MoSi2 (space group I4/mmm), free-standing 1.81 nm thick (110) film, 8 atomic layers, 300 K, current along [1-1-1], by projection on atomic spheres / r²SCAN / share of the ballistic conductance (layer 1 from the top, Mo/Si): 33.5 % / share of the ballistic conductance (layer 2 from the top, Mo/Si): 6.5 % / share of the ballistic conductance (layer 3 from the top, Mo/Si): 5.5 % / share of the ballistic conductance (layer 4 from the top, Mo/Si): 4.8 % / share of the ballistic conductance (layer 5 from the top, Mo/Si): 4.8 % / share of the ballistic conductance (layer 6 from the top, Mo/Si): 5.4 %
titanium nitride (space group Fm-3m), unsupported nanowire of diameter 0.94 nm with its axis along [111], made, 54 atoms per unit cell, composition Ti27N27, T = 300 K, transport along the wire axis, projected onto atomic spheres / r²SCAN (remark: magnetic here, unlike the bulk, perhaps spuriously; functionals differ widely on its moments; the k-mesh may miscount a channel) / share of the ballistic conductance (on the undercoordinated atoms): 68.0 %
cobalt disilicide (space group Fm-3m), substrate-free layer, 0.71 nm thick, parallel to the (100) plane, 5-atomic-layer slab, Si termination on both surfaces, ordered O overlayer adsorbed on the upper one at a coverage of 7.1 atoms/nm², 300 K, current ∥ [011], atomic-sphere projection / r²SCAN / share of the ballistic conductance (on the adsorbed O): 5.1 % / share of the ballistic conductance (layer 1 from the top, Si): 11.6 % / share of the ballistic conductance (layer 2 from the top, Co): 28.8 % / share of the ballistic conductance (layer 3 from the top, Si): 5.6 % / share of the ballistic conductance (layer 4 from the top, Co): 31.2 % / share of the ballistic conductance (layer 5 from the top, Si): 17.7 %
tantalum phosphide (space group I4_1md), unsupported nanowire of diameter 0.78 nm with its axis along [100], made, 10 atoms per unit cell, composition Ta5P5, T = 300 K, transport along the wire axis, projected onto atomic spheres / r²SCAN (remark: very sensitive to the Fermi level) / share of the ballistic conductance (on the undercoordinated atoms): 91.0 %
iridium (space group Fm-3m), substrate-free layer, 3.11 nm thick, parallel to the (111) plane, 14 atomic layers thick, top surface covered by an ordered oxygen overlayer at 7.8 atoms nm⁻², T = 300 K, current ∥ [10-1], from atomic-sphere projections / r²SCAN / share of the ballistic conductance (layer 12 from the top): 6.4 % / share of the ballistic conductance (layer 13 from the top): 7.9 % / share of the ballistic conductance (layer 14 from the top): 9.2 %
Co (space group P63/mmc), free-standing 2.97 nm thick (0001) film, 15 atomic layers, 300 K, current along [11-20], by projection on atomic spheres / PBEsol / share of the ballistic conductance (layer 1 from the top): 7.6 % / share of the ballistic conductance (layer 2 from the top): 5.7 % / share of the ballistic conductance (layer 3 from the top): 7.3 % / share of the ballistic conductance (layer 4 from the top): 6.3 % / share of the ballistic conductance (layer 5 from the top): 6.7 % / share of the ballistic conductance (layer 6 from the top): 6.4 %
rhodium silicide (space group P2_13), unsupported nanowire of diameter 0.84 nm with its axis along [100], made, 20 atoms per unit cell, composition Rh10Si10, T = 300 K, transport along the wire axis, projected onto atomic spheres / r²SCAN / share of the ballistic conductance (on the undercoordinated atoms): 87.0 %
nickel monoaluminide (space group Pm-3m), substrate-free layer, 1.29 nm thick, parallel to the (100) plane, 9-atomic-layer slab, Al termination on both surfaces, ordered Cl overlayer adsorbed on the upper one at a coverage of 6.1 atoms/nm², 300 K, current ∥ [010], atomic-sphere projection / r²SCAN / share of the ballistic conductance (on the adsorbed Cl): 0.9 % / share of the ballistic conductance (layer 1 from the top, Al): 2.6 % / share of the ballistic conductance (layer 2 from the top, Ni): 21.8 % / share of the ballistic conductance (layer 3 from the top, Al): 2.2 % / share of the ballistic conductance (layer 4 from the top, Ni): 24.7 % / share of the ballistic conductance (layer 5 from the top, Al): 2.1 %
Mo (space group Im-3m), free-standing 1.1 nm thick (100) film, 7 atomic layers, 300 K, current along [001], by projection on atomic spheres / r²SCAN (remark: magnetic here, unlike the bulk, perhaps spuriously; functionals differ widely on its moments) / share of the ballistic conductance (layer 1 from the top): 27.0 % / share of the ballistic conductance (layer 2 from the top): 6.8 % / share of the ballistic conductance (layer 3 from the top): 12.9 % / share of the ballistic conductance (layer 4 from the top): 6.7 %
titanium disilicide (space group Fddd), substrate-free layer, 1.98 nm thick, parallel to the (111) plane, axes a, b, c in order of increasing length, 32 layers of atoms, two Si-terminated surfaces each truncated 0.28 Å above the next Si layer, T = 300 K, J ∥ [1-10], using atomic-sphere projection weights / r²SCAN (remark: partly reconstructed from the ideal cut) / share of the ballistic conductance (layer 1 from the top, Si): 1.7 % / share of the ballistic conductance (layer 2 from the top, Si): 2.1 % / share of the ballistic conductance (layer 3 from the top, Si): 1.6 % / share of the ballistic conductance (layer 4 from the top, Ti): 9.6 % / share of the ballistic conductance (layer 5 from the top, Ti): 8.9 % / share of the ballistic conductance (layer 6 from the top, Si): 0.8 %
nickel disilicide (space group Fm-3m), substrate-free layer, 0.62 nm thick, parallel to the (111) plane, 6 atomic layers, Si termination top and bottom, bulk-truncated d12(Si–Ni) = 0.78 Å, ordered O adatoms (8 nm⁻²) on the top face only, 300 K, I ∥ [10-1], site-projected within atomic spheres / r²SCAN / share of the ballistic conductance (on the adsorbed O): 5.8 % / share of the ballistic conductance (layer 1 from the top, Si): 5.6 % / share of the ballistic conductance (layer 2 from the top, Ni): 24.3 % / share of the ballistic conductance (layer 3 from the top, Si): 6.4 % / share of the ballistic conductance (layer 4 from the top, Si): 5.0 % / share of the ballistic conductance (layer 5 from the top, Ni): 35.9 %
CoAl (space group Pm-3m), free-standing 1.2 nm thick (110) film, 6 atomic layers, with 8.9 O atoms/nm² adsorbed in an ordered layer on the top face, 300 K, current along [001], by projection on atomic spheres / PBEsol / share of the ballistic conductance (on the adsorbed O): 3.6 % / share of the ballistic conductance (layer 1 from the top, Al/Co): 26.5 % / share of the ballistic conductance (layer 2 from the top, Al/Co): 17.4 % / share of the ballistic conductance (layer 3 from the top, Al/Co): 9.3 % / share of the ballistic conductance (layer 4 from the top, Al/Co): 9.0 % / share of the ballistic conductance (layer 5 from the top, Al/Co): 12.0 %
PtAl (space group P213), free-standing 0.69 nm thick (110) film, 12 atomic layers, both faces Al-terminated and cut 0.65 Å above the next Al/Pt layer, 300 K, current along [001], by projection on atomic spheres / r²SCAN / share of the ballistic conductance (layer 7 from the top, Al): 1.8 % / share of the ballistic conductance (layer 8 from the top, Al/Pt): 10.6 % / share of the ballistic conductance (layer 9 from the top, Pt): 9.4 % / share of the ballistic conductance (layer 10 from the top, Pt): 10.6 % / share of the ballistic conductance (layer 11 from the top, Al/Pt): 13.0 % / share of the ballistic conductance (layer 12 from the top, Al): 2.7 %
tungsten (space group Im-3m), unsupported nanowire of diameter 1.65 nm with its axis along [111], made, 37 atoms/cell, 300 K, I ∥ wire axis, site-projected within atomic spheres / r²SCAN / share of the ballistic conductance (on the undercoordinated atoms): 68.0 %
Nb (space group Im-3m), free-standing 2.99 nm thick (100) film, 18 atomic layers, 300 K, current along [001], by projection on atomic spheres / r²SCAN / share of the ballistic conductance (layer 7 from the top): 6.7 % / share of the ballistic conductance (layer 8 from the top): 6.3 % / share of the ballistic conductance (layer 9 from the top): 6.5 %
copper dialuminide (space group I4/mcm), unsupported nanowire of diameter 0.62 nm with its axis along [110], made, 18 atoms per unit cell, composition Al12Cu6, T = 300 K, transport along the wire axis, projected onto atomic spheres / r²SCAN (remark: magnetic here, unlike the bulk, perhaps spuriously; another spin state competes) / share of the ballistic conductance (on the undercoordinated atoms): 84.0 %